DFT results

Q: What does HISS give for an N dangling bond (backed by three Ga) near the interface of Si3N4 on the polar faces of GaN (1.0 Å into the GaN from interface 2, the N face, (000-1), of GaN against Si3N4, total charge +1, reaction: N-H + H on an anion → bare N + H2) (remark: one path at one site in one model; the bonds that change differ from those named; the H2 is bound to the site; a doubtful saddle; no saddle lies above both ends; more than one step, with one saddle converged; a lower spin state wasn't relaxed; not checked against measurements)?
A: The energy of the transition structure minus the summed energies of a lone neutral dangling bond, a gas-phase H<sub>2</sub> molecule and a hole at the GaN VB maximum is -0.78 eV.

Q: What does r²SCAN give for a •N≡Ga3 center near the interface of Al<sub>2</sub>SiO<sub>5</sub> on GaN(0001) (1.1 Å into the GaN from interface 2, the N face, (000-1), of GaN against Al2SiO5, total charge +1, reaction: among the atoms of N-H + H on an anion, a step that breaks N-H, Al-O, O-H, O-Al, Al-O and Al-O and forms N-H, Al-O, O-Al, Al-O, O-Al and O-H) (remark: one path at one site in one model; a more direct path may be much lower; an end point may not be fully relaxed; more than one step, with one saddle converged; not checked against measurements)?
A: The energy of the transition structure minus the summed energies of a lone neutral dangling bond, a gas-phase H<sub>2</sub> molecule and a hole at the GaN VB maximum is -2.19 eV.